First-principles data

compound	system	functional	remark	result
amorphous In-Ga-Zn oxide (In:Ga:Zn = 1:2:1)	Ga atom (with a share of the trapped electrons; neighbours O at 1.88, 1.97 and 2.03 Å; nearest metal Zn at 2.71 Å; 1.57 Å from the defect) at an O vacancy (charge 0; the missing O was bonded to 1 In, 1 Ga and 1 Zn; nearest metals Ga at 1.6 Å, Zn at 1.8 Å, In at 2.5 Å, Zn at 3.2 Å and Ga at 3.3 Å)	HSE06 on r2SCAN geometries	such values missed their lab check; a learned potential made the glass	quadrupole coupling C_Q of ⁷¹Ga -27.3 MHz; field-gradient asymmetry η 0.56
amorphous In-Ga oxide (In:Ga = 1:5)	Ga atom (bonded to 4 O; 2.67 Å from the defect) at interstitial H (charge -1; as H on metal; nearest metals Ga at 1.6 Å, Ga at 1.7 Å, Ga at 2.7 Å, Ga at 3.1 Å and Ga at 3.1 Å)	LAK on r2SCAN geometries	such values missed their lab check; a learned potential made the glass; usually not the lowest form at this charge	quadrupole coupling C_Q of ⁷¹Ga 17.6 MHz
amorphous Ga-Zn-O with Ga:Zn = 2:1	Ga atom (bonded to 4 O; 3.28 Å from the defect) at interstitial H (charge -1; as H on metal; nearest metals Zn at 1.7 Å, Zn at 1.7 Å, Ga at 2.5 Å, Ga at 3.1 Å and Ga at 3.3 Å)	LAK on r2SCAN geometries	such values missed their lab check; a learned potential made the glass; usually not the lowest form at this charge; includes a lasting rearrangement of the glass	quadrupole coupling C_Q of ⁷¹Ga 5.4 MHz
amorphous Ga-Zn-O with Ga:Zn = 5:1	Ga atom (bonded to 4 O; 2.29 Å from the defect) at interstitial H (charge -1; as H on metal; nearest metals Ga at 1.6 Å, Ga at 2.3 Å, Ga at 2.6 Å, Ga at 3.0 Å and Ga at 3.2 Å)	HSE06 on r2SCAN geometries	such values missed their lab check; a learned potential made the glass; usually not the lowest form at this charge	quadrupole coupling C_Q of ⁷¹Ga -13.2 MHz
In-Ga-Zn oxide (amorphous, 2:3:1 metal atomic ratio)	Ga atom (bonded to 4 O; 3.54 Å from the defect) at an O vacancy holding one H (charge -1; as H on metal; the missing O was bonded to 1 In, 2 Ga and 1 Zn; nearest metals In at 1.6 Å, Ga at 2.0 Å, Ga at 2.1 Å, Zn at 2.7 Å and Ga at 3.5 Å)	r2SCAN	such values missed their lab check; a learned potential made the glass; it may ionize in a larger cell; metals trap two of the electrons, and in HSE06 such forms are almost never as stable as charge +1; the sign means little, as η is near 1	quadrupole coupling C_Q of ⁷¹Ga -9.2 MHz; field-gradient asymmetry η 0.99
amorphous Ga-Zn-O with Ga:Zn = 1:1	Ga atom (with a share of the trapped electrons; neighbours O at 1.94, 1.95 and 1.95 Å; nearest metal Zn at 2.35 Å; 2.52 Å from the defect) at interstitial H (charge -1; as a hydroxyl; nearest metals Ga at 2.5 Å, Zn at 2.6 Å, Zn at 2.7 Å, Ga at 2.7 Å and Ga at 3.6 Å)	LAK on r2SCAN geometries	such values missed their lab check; a learned potential made the glass; metals trap two of the electrons; includes a lasting rearrangement of the glass	quadrupole coupling C_Q of ⁷¹Ga -36.5 MHz; field-gradient asymmetry η 0.26
amorphous In-Ga-O with In:Ga = 1:2	Ga atom (bonded to 5 O; 3.43 Å from the defect) at an O vacancy holding two H (charge 0; as two H on metals; the missing O was bonded to 1 In and 2 Ga; nearest metals Ga at 2.0 Å, Ga at 2.2 Å, In at 2.3 Å, Ga at 2.8 Å and Ga at 3.5 Å)	HSE06 on r2SCAN geometries	such values missed their lab check; a learned potential made the glass; the sign means little, as η is near 1	quadrupole coupling C_Q of ⁷¹Ga -23.2 MHz
In-Ga-Zn oxide (amorphous, 1:1:4 metal atomic ratio)	Ga atom (bonded to 5 O; 3.30 Å from the defect) at interstitial H (charge -1; as a hydroxyl; nearest metals Zn at 2.3 Å, Zn at 2.5 Å, Zn at 2.5 Å, Zn at 2.6 Å and Zn at 2.9 Å)	LAK on r2SCAN geometries	such values missed their lab check; a learned potential made the glass; metals trap two of the electrons, and in HSE06 such forms are almost never as stable as charge +1; includes a lasting rearrangement of the glass	quadrupole coupling C_Q of ⁷¹Ga 18.0 MHz
amorphous In-Ga-Zn oxide (In:Ga:Zn = 3:2:1)	Ga atom (bonded to 5 O at 1.86 to 2.05 Å), defect-free, quenched sample 7	HSE06 on r2SCAN geometries	such values missed their lab check; a learned potential made the glass; the sign means little, as η is near 1	quadrupole coupling C_Q of ⁷¹Ga -13.8 MHz
amorphous Ga-Zn-O with Ga:Zn = 1:2	Ga atom (bonded to 4 O at 1.82 to 1.86 Å) (the higher in coupling of 2 such), pristine structure from quench run 3	r2SCAN	such values missed their lab check; a learned potential made the glass	quadrupole coupling C_Q of ⁷¹Ga 10.9 MHz; field-gradient asymmetry η 0.59
In-Ga-Zn oxide (amorphous, 1:4:1 metal atomic ratio)	Ga atom (bonded to 5 O at 1.89 to 2.06 Å), pristine structure from quench run 3	HSE06 on r2SCAN geometries	such values missed their lab check; a learned potential made the glass; the sign means little, as η is near 1	quadrupole coupling C_Q of ⁷¹Ga -13.2 MHz
non-crystalline Ga2O3	Ga atom (bonded to 4 O; 3.14 Å from the defect) at an O vacancy (charge +2; the missing O was bonded to 3 Ga; nearest metals Ga at 2.0 Å, Ga at 2.2 Å, Ga at 2.6 Å, Ga at 3.1 Å and Ga at 3.4 Å)	HSE06 on r2SCAN geometries	such values missed their lab check; a learned potential made the glass	quadrupole coupling C_Q of ⁷¹Ga 12.6 MHz